First-principles data

According to HSE06 on r2SCAN geometries, an O atom (bonded to 2 Ga and 1 Zn; 2.54 Å from the defect) at interstitial H (charge -1; as a hydroxyl; nearest metals Zn at 2.3 Å, Zn at 2.4 Å, Ga at 2.4 Å, Zn at 2.7 Å and Zn at 2.9 Å) in amorphous multicomponent oxide with In, Ga and Zn cations in a mole ratio of 1:3:6 (remark: such values missed their lab check; a learned potential made the glass; metals trap two of the electrons, and in HSE06 such forms are almost never as stable as charge +1) has a ¹⁷O quadrupole coupling constant (C_Q) of 4.80 MHz.

According to LAK on r2SCAN geometries, an O atom (bonded to 3 In and 1 Zn; 2.91 Å from the defect) at interstitial H (charge -1; as a hydroxyl; nearest metals Zn at 2.4 Å, Ga at 2.5 Å, In at 2.7 Å, In at 2.7 Å and In at 2.7 Å) in amorphous multicomponent oxide with In, Ga and Zn cations in a mole ratio of 2:1:3 (remark: such values missed their lab check; a learned potential made the glass; metals trap two of the electrons, and in HSE06 such forms are almost never as stable as charge +1; includes a lasting rearrangement of the glass) has a ¹⁷O quadrupole coupling constant (C_Q) of 2.69 MHz.

At the HSE06 on r2SCAN geometries level, an O atom (bonded to 3 In and 1 Zn; 3.29 Å from the defect) at an O vacancy (charge 0; the missing O was bonded to 3 In; nearest metals In at 1.8 Å, In at 1.8 Å, In at 3.0 Å, In at 3.2 Å and In at 3.5 Å) in amorphous multicomponent oxide with In, Ga and Zn cations in a mole ratio of 10:1:1 (remark: such values missed their lab check; a learned potential made the glass) shows a ¹⁷O quadrupole coupling constant (C_Q) of -2.66 MHz.

At the DFT-r2SCAN level, an O atom (bonded to 3 In at 2.06 to 2.23 Å) in a-InGaO (In:Ga = 2:1) (quenched sample no. 1, free of defects) (remark: such values missed their lab check; a learned potential made the glass) shows a ¹⁷O quadrupole coupling constant (C_Q) of -2.99 MHz and a quadrupole asymmetry parameter η of 0.69.

At the LAK on r2SCAN geometries level, an O atom (bonded to 2 In and 1 Ga; 3.80 Å from the defect) at an O vacancy holding two H (charge +2; as one H on metal and a hydroxyl; the missing O was bonded to 3 In; nearest metals In at 2.0 Å, In at 2.1 Å, In at 2.3 Å, Zn at 3.1 Å and In at 3.2 Å) in amorphous InGaZnO4 (remark: such values missed their lab check; a learned potential made the glass) shows a ¹⁷O quadrupole coupling constant (C_Q) of 4.83 MHz.

According to HSE06 on r2SCAN geometries, an O atom (bonded to 3 Ga; 3.15 Å from the defect) at an O vacancy (charge 0; the missing O was bonded to 3 Ga; nearest metals Ga at 1.4 Å, Ga at 1.5 Å, Ga at 2.1 Å, Ga at 3.2 Å and Ga at 3.3 Å) in a-GaZnO (Ga:Zn = 5:1) (remark: such values missed their lab check; a learned potential made the glass) has a ¹⁷O quadrupole coupling constant (C_Q) of 4.83 MHz.

At the DFT-r2SCAN level, an O atom (bonded to 1 In and 2 Ga; 3.02 Å from the defect) at an O vacancy holding one H (charge +1; as H on metal; the missing O was bonded to 1 Ga and 2 Zn; nearest metals Zn at 1.9 Å, Ga at 1.9 Å, Zn at 2.3 Å, Zn at 3.5 Å and In at 3.6 Å) in amorphous multicomponent oxide with In, Ga and Zn cations in a mole ratio of 1:1:4 (remark: such values missed their lab check; a learned potential made the glass) shows a ¹⁷O quadrupole coupling constant (C_Q) of 5.15 MHz and a quadrupole asymmetry parameter η of 0.48.

According to HSE06 on r2SCAN geometries, an O atom (bonded to 1 In and 2 Ga; 2.69 Å from the defect) at an O vacancy holding one H (charge +1; as H on metal; the missing O was bonded to 3 In and 1 Ga; nearest metals In at 2.0 Å, In at 2.2 Å, In at 2.3 Å, Ga at 2.9 Å and In at 3.7 Å) in amorphous In-Ga oxide (In:Ga = 3:1) (remark: such values missed their lab check; a learned potential made the glass) has a ¹⁷O quadrupole coupling constant (C_Q) of 6.64 MHz.

At the DFT-r2SCAN level, an O atom (of a hydroxyl; neighbours Zn at 1.96 Å (which has 4 O), In at 2.20 Å (4 O), In at 2.23 Å (6 O); H at 0.992 Å; 0.99 Å from the defect) at interstitial H (charge -1; as a hydroxyl; nearest metals Zn at 2.5 Å, Ga at 2.6 Å, In at 2.8 Å, In at 2.9 Å and In at 3.0 Å) in amorphous In-Ga-Zn oxide (In:Ga:Zn = 2:3:1) (remark: such values missed their lab check; a learned potential made the glass; metals trap two of the electrons, and in HSE06 such forms are almost never as stable as charge +1; includes a lasting rearrangement of the glass) shows a ¹⁷O quadrupole coupling constant (C_Q) of -4.71 MHz and a quadrupole asymmetry parameter η of 0.14.

According to HSE06 on r2SCAN geometries, an O atom (bonded to 2 In and 2 Ga; 3.42 Å from the defect) at an O vacancy (charge +2; the missing O was bonded to 1 In and 2 Ga; nearest metals In at 2.2 Å, Ga at 2.7 Å, Ga at 2.8 Å, In at 3.3 Å and Ga at 3.5 Å) in amorphous multicomponent oxide with In, Ga and Zn cations in a mole ratio of 1:4:1 (remark: such values missed their lab check; a learned potential made the glass) has a ¹⁷O quadrupole coupling constant (C_Q) of 1.60 MHz.

According to LAK on r2SCAN geometries, an O atom (bonded to 1 In and 3 Zn; 3.93 Å from the defect) at an O vacancy (charge +2; the missing O was bonded to 1 In and 3 Zn; nearest metals In at 2.1 Å, Zn at 2.3 Å, Zn at 2.7 Å, Zn at 3.1 Å and Zn at 3.2 Å) in a-InZnO (In:Zn = 1:3) (remark: such values missed their lab check; a learned potential made the glass) has a ¹⁷O quadrupole coupling constant (C_Q) of 2.74 MHz.

According to DFT-r2SCAN, an O atom (bonded to 1 Ga and 2 Zn; 3.62 Å from the defect) at an O vacancy (charge +2; the missing O was bonded to 1 In, 2 Ga and 1 Zn; nearest metals Ga at 2.4 Å, Zn at 2.5 Å, In at 2.5 Å, Ga at 2.8 Å and Ga at 3.6 Å) in amorphous multicomponent oxide with In, Ga and Zn cations in a mole ratio of 1:2:1 (remark: such values missed their lab check; a learned potential made the glass) has a ¹⁷O quadrupole coupling constant (C_Q) of 5.73 MHz and a quadrupole asymmetry parameter η of 0.27.

According to LAK on r2SCAN geometries, an O atom (bonded to 1 In, 1 Ga and 1 Zn; 3.93 Å from the defect) at an O vacancy (charge +2; the missing O was bonded to 1 In, 2 Ga and 1 Zn; nearest metals Ga at 2.1 Å, Ga at 2.2 Å, In at 2.7 Å, Ga at 3.0 Å and Zn at 3.1 Å) in amorphous multicomponent oxide with In, Ga and Zn cations in a mole ratio of 2:1:1 (remark: such values missed their lab check; a learned potential made the glass; includes a lasting rearrangement of the glass) has a ¹⁷O quadrupole coupling constant (C_Q) of 4.32 MHz.

At the HSE06 on r2SCAN geometries level, an O atom (bonded to 3 In at 2.05 to 2.19 Å) in amorphous multicomponent oxide with In, Ga and Zn cations in a mole ratio of 3:1:2 (quenched sample no. 1, free of defects) (remark: such values missed their lab check; a learned potential made the glass) shows a ¹⁷O quadrupole coupling constant (C_Q) of 6.44 MHz.

At the LAK on r2SCAN geometries level, an O atom (neighbours In at 2.07 Å (which has 5 O), In at 2.12 Å (6 O), In at 2.14 Å (5 O), In at 2.45 Å (5 O); 2.38 Å from the defect) at an O vacancy holding one H (charge +1; as H on metal; the missing O was bonded to 3 In and 1 Zn; nearest metals Zn at 1.8 Å, In at 2.1 Å, In at 2.3 Å, In at 2.6 Å and In at 3.4 Å) in a-InZnO (In:Zn = 2:1) (remark: such values missed their lab check; a learned potential made the glass; the sign means little, as η is near 1) shows a ¹⁷O quadrupole coupling constant (C_Q) of -2.16 MHz and a quadrupole asymmetry parameter η of 0.85.

According to HSE06 on r2SCAN geometries, an O atom (bonded to 1 In and 3 Zn at 1.90 to 2.11 Å) in amorphous In-Ga-Zn oxide (In:Ga:Zn = 5:1:3) (defect-free, quenched sample 3) (remark: such values missed their lab check; a learned potential made the glass; the sign means little, as η is near 1) has a ¹⁷O quadrupole coupling constant (C_Q) of 1.97 MHz.